Calculated properties

* Mo4 V1 W4 (Fmmm, #69): r2SCAN meta-GGA shear modulus G 137 GPa, E 354 GPa
* Al3 Fe2 Zn1 (C2, #5): r2SCAN meta-GGA shear modulus G 60 GPa, E 154 GPa
* PbPt2GaAl3O11 (P63mc): r2SCAN meta-GGA shear modulus G 90 GPa, E 230 GPa
* Be1 Li3 Na3 O4 (P6₃mc, #186): r2SCAN meta-GGA shear modulus G 44.2 GPa, E 112 GPa
* Sr2CeO4 (Pnma): r2SCAN meta-GGA shear modulus G 30 GPa, E 71 GPa
* Ir1 Rh2 (P6₃/mmc, #194): GGA-PBEsol shear modulus G 178 GPa, E 452 GPa
* InGa2N3 (Cc): r2SCAN+rVV10 shear modulus G 89 GPa, E 228 GPa
* BSO4F (P3): r2SCAN meta-GGA shear modulus G 20 GPa, E 48 GPa
* Hf1 S2 Sr1 (P6₃/mmc, #194): r2SCAN meta-GGA shear modulus G 57 GPa, E 142 GPa
* Ca2CuNi2V3O12 (C2/c): r2SCAN+U shear modulus G 51 GPa, E 132 GPa
* C4 W4 Yb1 (I4/m, #87): r2SCAN meta-GGA shear modulus G 77 GPa, E 208 GPa
* O14 Rh1 Ta5 (P1̄, #2): r2SCAN+rVV10 shear modulus G 86 GPa, E 220 GPa